Simulation summary

| compound | symmetry | functional | result |
|---|---|---|---|
| FeCrTeO6 | P42nm | r²SCAN+U | high-frequency edge of the phonon DOS 778 cm^-1; mean phonon frequency 412 cm^-1; Debye temp. (from avg. phonon frequency) 791 K; largest phonon DOS gap 41 cm^-1; zero-point vibrational energy (ZPVE) 76.7 meV/atom; specific heat at constant volume at 298 K 0.484 J/(g K) |
| Fe3PtN | Pm-3m | r2SCAN | high-frequency edge of the phonon DOS 673 cm^-1; mean phonon frequency 246 cm^-1; Debye temp. (from avg. phonon frequency) 472 K; largest phonon DOS gap 108 cm^-1; zero-point vibrational energy (ZPVE) 45.7 meV/atom; specific heat at constant volume at 298 K 0.285 J/(g K) |
| HgC4N2H4Cl2 | Imma, no. 74 | r²SCAN+rVV10 | high-frequency edge of the phonon DOS 3232 cm^-1; mean phonon frequency 904 cm^-1; Debye temp. (from avg. phonon frequency) 1735 K; largest phonon DOS gap 1595 cm^-1; zero-point vibrational energy (ZPVE) 168.2 meV/atom; specific heat at constant volume at 298 K 0.456 J/(g K) |
| ordered Mg0.25Cd0.75Te | I-42m, no. 121 | r²SCAN+rVV10 | high-frequency edge of the phonon DOS 264 cm^-1; highest LO phonon frequency at Γ 264 cm^-1; mean phonon frequency 116 cm^-1; Debye temp. (from avg. phonon frequency) 223 K; largest phonon DOS gap 86 cm^-1; zero-point vibrational energy (ZPVE) 21.6 meV/atom |